crystal & symmetry & case & method & result \\
\hline
Pt2Ag & P-3m1 & - & DFT-PBEsol & average DOS within approximately ±0.4 eV of the Fermi level 0.986 states/eV per atom; shear modulus (VRH average) 66.95 GPa; E$_{VRH}$ 182.7 GPa; C11 374.4 GPa; C12 171.4 GPa; C13 155.3 GPa \\
NiC & Cmcm & - & MS-B86bl & average DOS within approximately ±0.4 eV of the Fermi level 0.535 states/eV per atom \\
Ni$_{2}$VHfGe$_{2}$ & Pmm2 & 1/1 superlattice & DFT-PBEsol & average DOS within approximately ±0.4 eV of the Fermi level 0.742 states/eV per atom; near-E$_{F}$ spin polarization 6.79 %; largest local spin magnetic moment μ$_{spin}$ 0.221 μB \\
MnAsTe$_{2}$ & R$\bar{3}$m & 2/2 superlattice & DFT-r2SCAN & average DOS within approximately ±0.4 eV of the Fermi level 0.538 states/eV per atom; near-E$_{F}$ spin polarization -19.21 %; largest local spin magnetic moment μ$_{spin}$ 4.054 μB \\